Simulation summary

An O atom (bonded to 1 In and 3 Zn; 2.91 Å from the defect) at an O vacancy holding one H (charge +1; as H on metal; the missing O was bonded to 4 In; nearest metals In at 1.9 Å, In at 2.2 Å, In at 2.5 Å, Zn at 2.9 Å and In at 2.9 Å) in amorphous In-Zn oxide (In:Zn = 1:2) was studied in r2SCAN meta-GGA (remark: not checked against measurements; a learned potential made the glass; without the cell's charged background, about 0.2 eV higher per unit of positive charge; with the core hole its sign may differ), where its initial-state O 1s core-level binding energy shift relative to the O average in the defect-free film equals -0.07 eV and its initial-state O 1s core-level binding energy shift relative to the same atom in the defect-free structure equals 0.07 eV.

Within r2SCAN+rVV10, initially bare Cu(111), after adsorbing 6.1 I per nm² (0.66 nm² cell) is found to have a mean Bader charge (added I bonded to 3 Cu, in an hcp hollow) of -0.29 e and a mean I-Cu bond length (added I bonded to 3 Cu, in an hcp hollow) of 2.645 Å.

Within rev-vdW-DF2 on r2SCAN+rVV10 geometries, the reaction Si-O + H2 → Si-H + H-O of one molecule with one Si-O bond in porous OSG low-k dielectric (SiCOH) with Si:CH3 = 3:2 (represented by Si27C18O45H54) (one bond selected for low TS and product energies, r = 1.64 Å, CN(attacked Si) = 3 O + 1 C, CN(leaving O) = 2 Si, angle at the leaving atom 128°) (remark: barely checked against measurements; the glass is a bond-switching model; probably about 0.2 eV too low, to judge by coupled cluster on molecules) is found to have an energy of the transition state with respect to the separated reactants (free molecule and glass) of 2.43 eV and an E_TS − E(lowest state of the molecule beside the bond) of 2.33 eV.

Y-doped polar orthorhombic ZrO2 (Pca2₁) with Y on 6.25% of cation sites and charge-compensating vacancies on 1.56% of O sites ((001) layer under equibiaxial strain of -2%, one Zr30Y2O63 special quasi-random cell, domain-wall-free switching with interchange of spacer and polar sublayers) was studied in DFT (PBEsol) (remark: not checked against measurements), where its energy barrier for polarization reversal equals 34.6 meV per formula unit, its energy of the switched state relative to the initial state, with the dopant sites unchanged equals 22.0 meV per formula unit and its c-axis spontaneous polarization, half the polarization change on switching equals 53.5 μC cm⁻².

Within r2SCAN+rVV10, Ti-doped polar orthorhombic ZrO2 (Pca2₁) with Ti on 6.25% of cation sites (no applied stress, one quasirandom Zr30Ti2O64 supercell, single-domain homogeneous reversal by way of the T phase (P4_2/nmc)) is found to have a V‡ per cation site of 33.79 Å3 and a calculated bandgap energy (at the transition state) of 3.56 eV.

Within RPBE on rescaled PBEsol geometries, the step along [0-11] (that of faces tilted towards (100)) on the (211) surface of Mo (Im-3m) (unreconstructed, one layer high, from the vicinal (311) surface with terraces 7.2 Å wide) (remark: such dipoles came out smaller than the few measured ones) is found to have a step-edge dipole p_step per unit cell along the step (positive if the work function drops) of 0.174 D.

Within transition-state theory on HSE06-D3(BJ)//r2SCAN+rVV10, the reaction O-H* + ZrCp(NMe2)3 → O-Zr(NMe2)3* + CpH (ZrCp(NMe2)3 = (cyclopentadienyl)tris(dimethylamido)zirconium) on amorphous SiO2 with 4.1 OH per nm² (1.45 nm² cell, gas at 10 Pa) (remark: r2SCAN+rVV10 missed its lab check on sticking probabilities; a lower path may exist; includes a surface proton's move; one patch of a glass that a learned potential made; the saddle may be that of another motion; the slab has a lower form; with estimated vibrations) is found to have a log10 of the site-normalised net rate (s⁻¹) at 150 °C, parallel reactions not considered of -8.7, a log10 of the site-normalised net rate (s⁻¹) at 250 °C, parallel reactions not considered of -8.4, a log10 of the site-normalised net rate (s⁻¹) at 350 °C, parallel reactions not considered of -8.2 and a log10 of the site-normalised net rate (s⁻¹) at 450 °C, parallel reactions not considered of -8.0.

a regular Zn-O bond near the interface of amorphous Al2O3 on amorphous InGa3Zn2O8 (1.6 Å into the amorphous InGa3Zn2O8 from interface 1, total charge 0, reaction: Zn-O + H2 → Zn-H + H-O) was studied in r2SCAN meta-GGA (remark: one path at one site in one model; not checked against measurements), where its relative energy of the initial state (zero: separated neutral site and H2 gas molecule) equals 0.84 eV, its energy at the top of the minimum-energy path relative to the unreacted neutral site and isolated H2 equals 1.30 eV and its E_FS − E(site⁰) − E(H2, gas) equals 1.07 eV.

Within r2SCAN on r2SCAN+rVV10 geometries, a surface Ru atom (bonded to 9 Ru, and to O of the adsorbate; 0.1 Å above the adsorbate-free surface's top heavy atom; one of 2 alike) beside intact adsorbed MoO2Cl2 on clean Ru(0001) (at a coverage of 0.99/nm²) (remark: partly dissociated, with a bond stretched by over 18%; at best metastable, as a reacted form is lower) is found to have a ground-state partial charge on Ru from Bader analysis of 0.15 e and an atoms-in-molecules (AIM) charge on Ru with the core vacancy present and its charge counted of -0.14 e.

Within ωB97M-V//ωB97X-D3(BJ), the gas-phase dissociation InMe2Cl → InMe2 + Cl (remark: not checked against measurements) is found to have a bond strength (BDE, 0 K) of 4.36 eV.

Within r2SCAN meta-GGA, an In atom (bonded to 5 O; 3.47 Å from the defect) at interstitial H (charge -1; as H on metal; nearest metals Zn at 1.6 Å, Zn at 1.7 Å, Zn at 3.0 Å, Ga at 3.1 Å and Zn at 3.2 Å) in non-crystalline InGaZnO4 (remark: such values missed their lab check, which had only other elements; a learned potential made the glass; usually not the lowest form at this charge) is found to have a ¹¹⁵In nuclear quadrupole coupling constant (C_Q) of 270 MHz and an asymmetry parameter η of the electric field gradient tensor of 0.70.

Within PBE0-D3(BJ)//ωB97X-D3(BJ), dissociative ionization of gas-phase NbF5(NH3) by electron impact to give NbF4(NH3)⁺ + F + 2e⁻ (remark: not checked against measurements) is found to have a minimum energy thermochemically required for the reaction at 0 K of 12.44 eV.

gaseous Ni(C2Me2)(CO)3 (name: (2-butyne)tricarbonylnickel) was studied in ωB97M-V without VV10//ωB97X-D3(BJ), where its dipole moment μ equals 2.80 D.

Within binary-encounter-Bethe (BEB) theory on Hartree-Fock orbitals with an ωB97M-V threshold, gaseous ReOBr (name: bromooxorhenium) (remark: not checked against measurements; Hartree-Fock's electronic state may differ from DFT's) is found to have a Maxwell-averaged electron ionisation rate coefficient ⟨σv⟩ at T_e = 2 eV of 2.7e-16 m³/s, a Maxwell-averaged electron ionisation rate coefficient ⟨σv⟩ at T_e = 3 eV of 2.2e-15 m³/s, a Maxwell-averaged electron ionisation rate coefficient ⟨σv⟩ at T_e = 5 eV of 1.4e-14 m³/s and a Maxwell-averaged electron ionisation rate coefficient ⟨σv⟩ at T_e = 10 eV of 7.1e-14 m³/s.

The band of the O-H stretch of OH bonded to two Al (one mode per cell) at the reacting site before the step O-H* + O-MoF5* → (O)2MoF4* + HF (earlier: MoF6 binds at O-H and loses F as HF) on OH-terminated α-Al2O3(0001) with 15.3 bridging OH nm⁻² (1.4 nm² surface cell) was studied in DFT (PBEsol), where its mean length of the bonds involved in the stretch equals 0.968 angstrom.

Within HSE06-D3//r2SCAN+rVV10, BuOH adsorbed on amorphous Si3N4 with 4.3 NH2 and 4.3 NH per nm² (undissociated, 0.86 molecules/nm²) (remark: not checked against measurements; one small patch, and a learned potential made the glass; the surface is metastable, as it has a lower form) is found to have a ΔE_ads (negative means binding) of -1.01 eV.

Within r2SCAN meta-GGA, yttrium–titanium co-doped tetragonal Hf0.5Zr0.5O2 (P42/nmc), on 6.25% and 3.12% of cation sites respectively, with 1.56% of O sites vacant as compensation (0 GPa, Zr15Hf14Y2TiO63 quasirandom supercell, single configuration) (remark: the same calculation in r2SCAN+rVV10 missed its lab check) is found to have an energy above the polar orthorhombic phase (Pca2_1) of 12.5 meV per formula unit.

Within rev-vdW-DF2, CN adspecies on the Si termination of Mo5Si3(110) is found to have a shortest adsorbate-to-substrate C–Mo bond distance of 2.07 angstrom, a shortest adsorbate-to-substrate N–Mo bond distance of 2.42 angstrom and a d_C–N of the adsorbed species of 1.20 angstrom.

Within r2SCAN meta-GGA, interstitial F in ScAl (Pm-3m) (most stable site, F next to 2 Al and 4 Sc) (remark: rough, from a coarse k-mesh) is found to have a V_rel of 5.0 Å3.

Within RPBE//r2SCAN+rVV10, gaseous GaFBr2 (remark: only r2SCAN+rVV10 has a lab check's verdict) is found to have an E_dim per dimer (negative = bound) of -0.95 eV.

Within rev-vdW-DF2//PBE0-D3(BJ), the gas-phase reaction NiO → Ni + O (remark: not checked against measurements; a ground state's spin is unsure) is found to have a ΔH_rxn at 298 K of 473.5 kJ/mol.

Within r2SCAN + spin-orbit coupling + Boltzmann transport with a constant relaxation time, ZrSiTe (P4/nmm, tetragonal) (DFT-r2SCAN optimised crystal structure) (remark: the same calculation in r2SCAN missed its lab check on Hall coefficients for a constant mean free path; without dispersion, so weakly bound layers or chains may lie too far apart; so anisotropic that a polycrystal's value can lie far from the mean) is found to have a low-field Hall coefficient R_0 for H ∥ a at T = 295 K of -7.45 ×10⁻¹⁰ m³/C, a normal Hall coefficient at 295 K in a weak magnetic field parallel to c (negative for n-type conduction) of 1.05 ×10⁻¹⁰ m³/C and an ordinary Hall coefficient R_0 in the weak-field limit at 295 K, averaged over directions (negative for electron-like carriers) of -4.62 ×10⁻¹⁰ m³/C.

Within HSE06 hybrid DFT, an O vacancy with added NH near the interface of amorphous SiO2 on amorphous InGaZnO4 (model 2) (1.3 Å into the amorphous InGaZnO4 from interface 2) (remark: one site in one model) is found to have a net spin moment of the cell at charge 0 of 0.00 Bohr magnetons.

gaseous Nb(SH) (name: (sulfanyl)niobium) was studied in ωB97M-V//ωB97X-D3(BJ) (remark: the triplet is spin-contaminated, so the true gap may differ much), where its E(triplet) − E(quintet) equals 0.52 eV.